Calculated properties

r²SCAN gives Ca2RuCoSn4 (Amm2) a density of states within about 0.2 eV of the Fermi level of 0.493 states/eV per atom.
LDA predicts that ordered YP0.25Sb0.75 (Cmmm) (remark: doubtful: it includes the strain energy of another functional's geometry) has a formation energy of -1.31 eV per atom.